Computed values

When RhPd₃Zn₄ (P4/mmm, #123) is calculated with PET-OMat-S (machine-learned potential), the G_Hill is 50.35 GPa, the Hill-averaged Young's modulus is 135.5 GPa, the elastic tensor component C11 is 238.1 GPa, the elastic tensor component C12 is 70.74 GPa, the elastic tensor component C13 is 130.7 GPa and the elastic tensor component C33 is 175.2 GPa.
When CuInSiGeO₆ (R3, #146) is calculated with SevenNet-0 (machine-learned potential), the G_Hill is 80.56 GPa, the Hill-averaged Young's modulus is 204.5 GPa, the elastic tensor component C11 is 309.0 GPa, the elastic tensor component C12 is 136.9 GPa, the elastic tensor component C13 is 70.82 GPa and the elastic tensor component C33 is 204.7 GPa.
We ran PET-OMat-S (machine-learned potential) on MgCu₂SnSSe₃ (Cm, #8) and found that its G_Hill is 21.09 GPa, its Hill-averaged Young's modulus is 56.14 GPa, its polycrystalline Poisson's ratio ν (Hill average) is 0.331, its polycrystalline longitudinal sound velocity is 4.204 km/s, its polycrystalline shear wave velocity is 2.114 km/s and its Debye temperature Θ_D from the average sound velocity is 245.7 K.
When AgZnAsO₄ (I4̄, #82) is calculated with PBEsol, the G_Hill is 15.75 GPa, the Hill-averaged Young's modulus is 42.56 GPa, the elastic tensor component C11 is 80.00 GPa, the elastic tensor component C12 is 60.41 GPa and the elastic tensor component C13 is 39.36 GPa.
We ran PET-MAD-S 1.6+D3(BJ) (machine-learned potential) on SrMgS₂O₈ (R3̄, #148) and found that its G_Hill is 43.57 GPa, its Hill-averaged Young's modulus is 108.1 GPa, its elastic tensor component C11 is 142.1 GPa, its elastic tensor component C12 is 45.35 GPa, its elastic tensor component C13 is 43.14 GPa and its elastic tensor component C33 is 90.70 GPa.
When Mg₂Hg₂TeSe₃ (Fmm2, #42) is calculated with B3LYP+SOC, the G_Hill is 16.66 GPa, the Hill-averaged Young's modulus is 44.06 GPa, the ω_max(Γ) of the simulation cell is 263.7 1/cm, the mixing energy relative to MgHgTe₂ and MgHgSe₂ in the P4̄m2 structure is 8.194 meV atom⁻¹, the polycrystalline Poisson's ratio ν (Hill average) is 0.323 and the polycrystalline longitudinal sound velocity is 3.392 km/s.
We ran PET-OMAD-S (machine-learned potential) on Ti6InSn (Pm-3) and found that its G_Hill is 34.91 GPa, its Hill-averaged Young's modulus is 94.62 GPa, its elastic tensor component C11 is 185.3 GPa, its elastic tensor component C12 is 70.82 GPa, its elastic tensor component C44 is 24.79 GPa and its polycrystalline Poisson's ratio ν (Hill average) is 0.355.
We ran PET-OMat-S (machine-learned potential) on In₂Al₃P₄Sb (R3m, #160) and found that its G_Hill is 32.76 GPa, its Hill-averaged Young's modulus is 83.72 GPa, its elastic tensor component C11 is 109.5 GPa, its elastic tensor component C12 is 39.36 GPa, its elastic tensor component C13 is 35.83 GPa and its elastic tensor component C33 is 125.1 GPa.
When Ag2CdGeS2Se2 (Fmm2) is calculated with SevenNet-l3i5 (machine-learned potential), the G_Hill is 12.09 GPa, the Hill-averaged Young's modulus is 33.43 GPa, the polycrystalline Poisson's ratio ν (Hill average) is 0.383, the polycrystalline longitudinal sound velocity is 3.544 km/s, the polycrystalline shear wave velocity is 1.544 km/s and the Debye temperature Θ_D from the average sound velocity is 176.4 K.
When Pb4SSe3 (P4/mmm) is calculated with r2SCAN, the G_Hill is 30.01 GPa, the Hill-averaged Young's modulus is 75.72 GPa, the elastic tensor component C11 is 92.19 GPa, the elastic tensor component C12 is 54.59 GPa and the elastic tensor component C13 is 14.12 GPa.
When AgHgBiF₆ (P3, #143) is calculated with SevenNet-l3i5 (machine-learned potential), the G_Hill is 14.73 GPa, the Hill-averaged Young's modulus is 41.56 GPa, the elastic tensor component C11 is 93.40 GPa, the elastic tensor component C12 is 64.28 GPa, the elastic tensor component C13 is 69.38 GPa and the elastic tensor component C33 is 106.8 GPa.
We ran PBEsol on In₄AlSb₅ (R3m, #160) and found that its G_Hill is 21.91 GPa, its Hill-averaged Young's modulus is 56.47 GPa, its elastic tensor component C11 is 77.60 GPa, its elastic tensor component C12 is 30.17 GPa, its elastic tensor component C13 is 25.44 GPa and its elastic tensor component C33 is 83.22 GPa.
When gamma′-TiNi₃ is calculated with EAM (force field), the G_Hill is 60.05 GPa, the Hill-averaged Young's modulus is 157.8 GPa, the elastic tensor component C11 is 183.9 GPa, the elastic tensor component C12 is 119.5 GPa, the elastic tensor component C44 is 91.02 GPa and the polycrystalline Poisson's ratio ν (Hill average) is 0.314.
When ZrOTe (P4/nmm, #129) is calculated with PBEsol, the G_Hill is 35.47 GPa, the Hill-averaged Young's modulus is 86.45 GPa, the elastic tensor component C11 is 210.5 GPa, the elastic tensor component C12 is 62.18 GPa and the elastic tensor component C13 is 11.87 GPa.
When beta-Ti₃Au is calculated with PET-OMAD-S (machine-learned potential), the G_Hill is 75.35 GPa, the Hill-averaged Young's modulus is 190.6 GPa, the elastic tensor component C11 is 240.5 GPa, the elastic tensor component C12 is 82.31 GPa, the elastic tensor component C44 is 72.93 GPa and the polycrystalline Poisson's ratio ν (Hill average) is 0.265.
When Ta₂W₂CN₃ (P3m1, #156) is calculated with MACE-MPA-0 (machine-learned potential), the G_Hill is 124.3 GPa, the Hill-averaged Young's modulus is 333.5 GPa, the elastic tensor component C11 is 548.4 GPa, the elastic tensor component C12 is 256.2 GPa, the elastic tensor component C13 is 227.7 GPa and the elastic tensor component C33 is 633.7 GPa.
We ran MACE-MPA-0 (machine-learned potential) on Pb₂HfTiO₆ (R3, #146) (remark: doubtful: it relaxed to a cell whose proportions differ from the given one's by over 8%) and found that its G_Hill is 13.85 GPa, its Hill-averaged Young's modulus is 35.00 GPa, its elastic tensor component C11 is 127.7 GPa, its elastic tensor component C12 is 42.91 GPa, its elastic tensor component C13 is 2.65 GPa and its elastic tensor component C33 is 9.67 GPa.
We ran MACE-MPA-0 (machine-learned potential) on In₅P₂AsBi₂ (R3m, #160) and found that its G_Hill is 13.83 GPa, its Hill-averaged Young's modulus is 37.75 GPa, its elastic tensor component C11 is 64.49 GPa, its elastic tensor component C12 is 34.72 GPa, its elastic tensor component C13 is 35.14 GPa and its elastic tensor component C33 is 81.85 GPa.
When Pb₃Zn₂Te₅ (C2/m, #12) is calculated with PBEsol, the G_Hill is 13.62 GPa, the Hill-averaged Young's modulus is 37.06 GPa, the polycrystalline Poisson's ratio ν (Hill average) is 0.361, the polycrystalline longitudinal sound velocity is 2.796 km/s, the polycrystalline shear wave velocity is 1.305 km/s and the Debye temperature Θ_D from the average sound velocity is 142.6 K.
When Hf3TiS8 (C2/m) is calculated with PET-OMAD-S (machine-learned potential), the G_Hill is 46.96 GPa, the Hill-averaged Young's modulus is 114.8 GPa, the polycrystalline Poisson's ratio ν (Hill average) is 0.222, the polycrystalline longitudinal sound velocity is 4.830 km/s, the polycrystalline shear wave velocity is 2.887 km/s and the Debye temperature Θ_D from the average sound velocity is 346.8 K.
When ZnHg₅S₂Te₄ (P3m1, #156) is calculated with Stillinger-Weber (force field), the G_Hill is 16.51 GPa, the Hill-averaged Young's modulus is 44.58 GPa, the elastic tensor component C11 is 72.37 GPa, the elastic tensor component C12 is 38.72 GPa, the elastic tensor component C13 is 36.54 GPa and the elastic tensor component C33 is 78.04 GPa.
When Zn₄SSeTe₂ (Cm, #8) is calculated with PET-OMat-S (machine-learned potential), the G_Hill is 23.11 GPa, the Hill-averaged Young's modulus is 59.97 GPa, the polycrystalline Poisson's ratio ν (Hill average) is 0.297, the polycrystalline longitudinal sound velocity is 3.973 km/s, the polycrystalline shear wave velocity is 2.133 km/s and the Debye temperature Θ_D from the average sound velocity is 240.4 K.
When GeSn₂C₃ (P3m1, #156) is calculated with MACE-MPA-0 (machine-learned potential), the G_Hill is 60.57 GPa, the Hill-averaged Young's modulus is 161.1 GPa, the elastic tensor component C11 is 237.7 GPa, the elastic tensor component C12 is 121.6 GPa, the elastic tensor component C13 is 101.1 GPa and the elastic tensor component C33 is 297.9 GPa.
We ran MACE-MPA-0 (machine-learned potential) on NbFe₄Au (F4̄3m, #216) and found that its G_Hill is 86.07 GPa, its Hill-averaged Young's modulus is 222.5 GPa, its elastic tensor component C11 is 274.9 GPa, its elastic tensor component C12 is 130.8 GPa, its elastic tensor component C44 is 96.93 GPa and its polycrystalline Poisson's ratio ν (Hill average) is 0.293.